Mn4PSbAs2 (Cm) | r²SCAN (remark: doubtful: this method may have relaxed the cell to another structure than the given one) | electronic density of states near the Fermi level (within about 0.4 eV): 0.433 states/eV per atom | DOS spin polarization near E_F: 6.89 % | maximum site-projected spin moment: 3.878 μB | ΔH_mix relative to Mn4PAs3 (Pm) and Mn4PSb3 (Pm): 21.56 meV per atom